Computed values

| Crystal | Theory | Remark | log10 of the upper-bound rate coefficient in s⁻¹ (300 °C, 100 Pa N$_2$ buffer gas) |
|---|---|---|---|
| gas-phase reaction CH2CHNCCH2 → CH2CN + CH2CH | a collision-limit estimate on PBE0-D3(BJ) with Lindemann falloff | not checked against measurements | -7.7 |
| gas-phase reaction CH2CCHNCH2 → CH2NCHCCH + H | a collision-limit estimate on ωB97M-V//PBE0-D3(BJ) with Lindemann falloff | not checked against measurements | -15.3 |